Computed values

tetragonal Fe (iron) in I4/mmm, tetragonal, under uniaxial strain of +1.6% in the [100] direction, other dimensions fixed; PBEsol; density of states within about 0.4 eV of the Fermi energy 1.365 states/eV per atom; largest local magnetic moment (spin contribution) 1.607 μB [experiment: unstrained Fe (γ (fcc)): ordered moment = 0.7 μB (for Fe, precipitates in fcc copper, 1.5-4.6 K, neutron diffraction)]